{"formula": "Si3H", "case": "sheet", "xc": "BLYP", "electron affinity (EA) [eV]": 3.40}